Calculated properties

compound  symmetry  method  remark  ΔE relative to the C2 ordered structure (38% unlike pairs) [meV atom⁻¹]
Hg₃STe₂  P1  HSE06  doubtful: a label or description may not fit the structure that was computed  3.823